We ran r2SCAN+rVV10 on rescaled r2SCAN geometries on interstitial N in HfB2 (P6/mmm) (most stable site, N next to 2 B, N taken from NH3 with release of H2) (remark: not checked against measurements) and found that its E$_{sol}$ (no ZPE) is 4.60 eV and its E$_{sol}$ incl. r2SCAN ZPE is 4.20 eV.
We ran r²SCAN on a zinc dopant on a tungsten site in trigonal tungsten hemicarbide (W$_{2}$C) (P-31m) (rich limits from the elemental reference phases or the onset of spontaneous vacancy formation, neglecting secondary compound phases) (remark: not checked against measurements) and found that its defect formation energy of dissolved Zn, W-rich chemical potentials, bulk Zn reference is 1.14 eV and its defect formation energy of dissolved Zn, C-rich chemical potentials, bulk Zn reference is 1.10 eV.
When interstitial Co in amorphous Al$_{3}$O$_{3}$N (q = +2 e, Fermi level in mid-gap, arithmetic mean over the global-minimum sites of the cells) is calculated with r²SCAN (remark: not checked against measurements; a learned potential made the glass; the glass settled further in some cells), the E$_{sol}$ (ref. bulk Co) is 2.31 eV and the solution energy with a gas-phase Co atom as reference is -2.32 eV.
We ran PBEsol on r2SCAN geometries on Cr on Nb's site in Nb4N3 (I4/mmm) (the lowest of the inequivalent sites, rich limits set by the pure elements or spontaneous vacancies, ignoring other compounds) (remark: not checked against measurements) and found that its defect formation energy of dissolved Cr, Nb-rich chemical potentials, bulk Cr reference is 1.60 eV and its defect formation energy of dissolved Cr, N-rich chemical potentials, bulk Cr reference is -0.44 eV.
We ran PBEsol on rescaled r2SCAN geometries on one C atom captured by the Ti monovacancy in hexagonal Ti$_{2}$AlN (P6$_{3}$/mmc) (C neighbouring 3 Al and 3 Ti, vacancy creation included, C from CH$_{4}$ precursor giving off H$_{2}$, Ti removed to its elemental phase) (remark: not checked against measurements; a site further from the vacancy may bind it more) and found that its E$_{sol}$ (no ZPE) is 6.23 eV and its E$_{sol}$ incl. r2SCAN ZPE is 5.67 eV.
When a rhodium dopant on a titanium site in tetragonal dititanium nitride (Ti$_{2}$N) (P4$_{2}$/mnm) is calculated with PBEsol on r2SCAN geometries (remark: not checked against measurements), the defect formation energy of dissolved Rh, chemical potentials fixed by bulk Rh and bulk Ti is 2.08 eV.
We ran r²SCAN on a sulfur interstitial defect in cubic elemental tantalum (Ta) (Im-3m) (most favorable site, S 6-fold coordinated to Ta, μ_S referenced to H$_{2}$S consumed and H$_{2}$ formed) (remark: not checked against measurements) and found that its E$_{sol}$ (no ZPE) is -0.22 eV and its solution energy E$_{sol}$ including zero-point energy is -0.28 eV.
When a cadmium interstitial defect in hexagonal Ta$_{2}$AlC (P6$_{3}$/mmc) is calculated with optB86b-vdW on r2SCAN geometries (remark: not checked against measurements; it pushes an atom of Al off its site), the dissolution energy of Cd, referenced to bulk Cd is 3.02 eV.
We ran RPBE on r2SCAN geometries on a lithium dopant on a platinum site in cubic platinum dialuminide (PtAl$_{2}$) (Fm-3m) (rich limits from the elemental reference phases or the onset of spontaneous vacancy formation, neglecting secondary compound phases) (remark: not checked against measurements) and found that its defect formation energy of dissolved Li, Pt-rich chemical potentials, bulk Li reference is 3.39 eV and its defect formation energy of dissolved Li, Al-rich chemical potentials, bulk Li reference is 0.76 eV.
When Cr on Al's site in AuAl2 (Fm-3m) (rich limits set by the pure elements or spontaneous vacancies, ignoring other compounds) is calculated with optB86b-vdW on r2SCAN geometries (remark: not checked against measurements), the defect formation energy of dissolved Cr, Au-rich chemical potentials, bulk Cr reference is 1.06 eV and the defect formation energy of dissolved Cr, Al-rich chemical potentials, bulk Cr reference is 1.72 eV.
We ran r²SCAN on K on Ru's site in RuAl (Pm-3m) (rich limits set by the pure elements or spontaneous vacancies, ignoring other compounds) (remark: not checked against measurements; may not be converged with the cell's size) and found that its defect formation energy of dissolved K, Ru-rich chemical potentials, bulk K reference is 5.56 eV and its defect formation energy of dissolved K, Al-rich chemical potentials, bulk K reference is 4.13 eV.
We ran optB86b-vdW on r2SCAN geometries on interstitial Mg in TiSi2 (Cmcm) (remark: not checked against measurements; it pushes an atom of Si off its site) and found that its dissolution energy of Mg, referenced to bulk Mg is 4.77 eV.
We ran r2SCAN+rVV10 on one triplet O2 molecule in HfO$_{2}$ (amorphous) (most favorable site in one cell, center to nearest glass atom 1.98 Å before insertion, shortest contact after insertion 2.16 Å for O–O) (remark: not checked against measurements; a learned potential made the glass; the search can miss sites where the gas takes an electron or reacts; the gas is partly an ion, which semilocal DFT favours; some of the gas's spin passes to the glass) and found that its E$_{sol}$ (vs. free gas, < 0 if bound) is 1.16 eV and its change in zero-point energy on dissolution is 0.07 eV.
We ran optB86b-vdW on r2SCAN geometries on Pd on Si's site in TiSi (Pnma) (rich limits set by the pure elements or spontaneous vacancies, ignoring other compounds) (remark: not checked against measurements) and found that its defect formation energy of dissolved Pd, Ti-rich chemical potentials, bulk Pd reference is -0.40 eV and its defect formation energy of dissolved Pd, Si-rich chemical potentials, bulk Pd reference is 1.15 eV.
We ran r²SCAN on an extra Ta atom in amorphous TiN (relaxed from the largest voids, mean over sites) (remark: not checked against measurements; a learned potential made the glass; an estimate, as the glass settled further at some sites) and found that its E$_{sol}$ (ref. bulk Ta) is 0.12 eV.
When one Ar atom in Y$_{2}$O$_{3}$ (amorphous) (most favorable site in one cell, center to nearest glass atom 1.84 Å before insertion, shortest contact after insertion 2.61 Å for Ar–O) is calculated with r2SCAN on r2SCAN+rVV10 geometries (remark: not checked against measurements; a learned potential made the glass; bonds of the glass change), the E$_{sol}$ (vs. free gas, < 0 if bound) is 1.37 eV.
We ran PBEsol on r2SCAN geometries on one additional Rh atom in an amorphous SiOₓ network with x = 1.75 (charge state 0, averaged over the lowest-energy site in each cell) (remark: not checked against measurements; the glass is a bond-switching model) and found that its E$_{sol}$ (ref. bulk Rh) is 2.55 eV and its solution energy with a gas-phase Rh atom as reference is -4.13 eV.
We ran r2SCAN on r2SCAN+rVV10 geometries on one Ar atom in WO$_{3}$ (amorphous) (most favorable site in one cell, center to nearest glass atom 3.17 Å before insertion, shortest contact after insertion 3.24 Å for Ar–O) (remark: not checked against measurements; a learned potential made the glass; its cells are open ones, with large voids) and found that its E$_{sol}$ (vs. free gas, < 0 if bound) is -0.11 eV.
We ran optB86b-vdW on r2SCAN geometries on a platinum dopant on a boron site in hexagonal tantalum diboride (TaB$_{2}$) (P6/mmm) (remark: not checked against measurements) and found that its defect formation energy of dissolved Pt, chemical potentials fixed by bulk Pt and bulk B is 1.90 eV.
We ran rev-vdW-DF2 on r2SCAN+rVV10 geometries on one Kr atom in Zr$_{2}$Al$_{2}$O$_{7}$ (amorphous) (most favorable site in one cell, center to nearest glass atom 1.96 Å before insertion, shortest contact after insertion 2.68 Å for Kr–O) (remark: not checked against measurements; a learned potential made the glass; bonds of the glass change) and found that its E$_{sol}$ (vs. free gas, < 0 if bound) is 1.90 eV.
We ran PBEsol on r2SCAN geometries on Fe on Ti's site in TiAlN2 (I41/amd) (an ordered alloy) (remark: not checked against measurements) and found that its defect formation energy of dissolved Fe, chemical potentials fixed by bulk Fe and bulk Ti is 3.70 eV.
We ran PBEsol on r2SCAN geometries on a gallium dopant on a ruthenium site in cubic RuTi (Pm-3m) (remark: not checked against measurements) and found that its defect formation energy of dissolved Ga, chemical potentials fixed by bulk Ga and bulk Ru is 0.89 eV.
When one H2O molecule in amorphous Y2Si2O7 (at one cell's lowest site, centred 2.19 Å from the nearest atom of the undisturbed glass, closest contact H to O 1.23 Å) is calculated with r2SCAN on r2SCAN+rVV10 geometries (remark: not checked against measurements; a learned potential made the glass; for the intact gas, which may also react with the glass), the E$_{sol}$ (vs. free gas, < 0 if bound) is -1.19 eV.
When interstitial Ir in amorphous Ga$_{2}$O$_{3}$ (charge state 0, averaged over the lowest-energy site in each cell) is calculated with r²SCAN (remark: not checked against measurements; a learned potential made the glass; charge or spin leaves the guest in some cells), the E$_{sol}$ (ref. bulk Ir) is 2.97 eV and the solution energy with a gas-phase Ir atom as reference is -4.14 eV.
When interstitial Cl in Ni2Al3 (P-3m1) (most stable site, Cl next to 4 Al, host Ni displaced off the lattice sites, Cl taken from HCl with release of H2) is calculated with r²SCAN (remark: not checked against measurements; the lowest interstitial has a host atom off its site, which may take a high barrier to reach; in the undisturbed crystal it would dissolve less, bind to vacancies much more strongly and perhaps move faster), the E$_{sol}$ (no ZPE) is 2.97 eV and the solution energy E$_{sol}$ including zero-point energy is 2.96 eV.
We ran r²SCAN on a nickel interstitial defect in hexagonal molybdenum monophosphide (MoP) (P-6m2) (remark: not checked against measurements) and found that its dissolution energy of Ni, referenced to bulk Ni is 2.10 eV.
We ran RPBE on r2SCAN geometries on a chromium dopant on a vanadium site in hexagonal vanadium aluminium carbide (V$_{2}$AlC) (P6$_{3}$/mmc) (remark: not checked against measurements) and found that its defect formation energy of dissolved Cr, chemical potentials fixed by bulk Cr and bulk V is 0.75 eV.
We ran HSE06 on r2SCAN geometries on interstitial Mn in amorphous Al$_{2}$O$_{3}$ (q = +2 e, Fermi level in mid-gap, arithmetic mean over the global-minimum sites of the cells) (remark: not checked against measurements; a learned potential made the glass; the glass settled further in some cells) and found that its solution energy with a gas-phase Mn atom as reference is -3.55 eV.
We ran optB86b-vdW on r2SCAN geometries on a vanadium dopant on a cobalt site in cubic cobalt disilicide (CoSi$_{2}$) (Fm-3m) (remark: not checked against measurements) and found that its defect formation energy of dissolved V, chemical potentials fixed by bulk V and bulk Co is 2.28 eV.
When a gold dopant on a palladium site in hexagonal dipalladium silicide (Pd$_{2}$Si) (P-62m) (energetically preferred site among the inequivalent ones) is calculated with optB86b-vdW on r2SCAN geometries (remark: not checked against measurements), the defect formation energy of dissolved Au, chemical potentials fixed by bulk Au and bulk Pd is 0.89 eV.
We ran PBEsol on r2SCAN geometries on interstitial Au in a-SiCN:H with 39 at.% H (q = +3 e, Fermi level in mid-gap, arithmetic mean over the global-minimum sites of the cells) (remark: not checked against measurements; the glass is a bond-switching model; charge or spin leaves the guest in some cells; an electronic state is unsure; this method may prefer other sites) and found that its E$_{sol}$ (ref. bulk Au) is 6.84 eV and its solution energy with a gas-phase Au atom as reference is 3.11 eV.
When Br trapped at a vacancy of Si in Mo3Si (Pm-3n) (Br next to 12 Mo, including the vacancy's formation, Br taken from HBr with release of H2, removed Si referred to the pure element) is calculated with r²SCAN (remark: not checked against measurements), the E$_{sol}$ (no ZPE) is 6.13 eV and the solution energy E$_{sol}$ including zero-point energy is 6.12 eV.